Calculated properties

compound & space group & theory & remark & energy of mixing from Bi2O2Se and Bi2O2Te in the I4/mmm structure [meV/atom] \\
\hline
Bi$_8$O$_8$Te$_3$Se & C2/m & rev-vdW-DF2 & doubtful: it includes the strain energy of another functional's geometry & 5.327 \\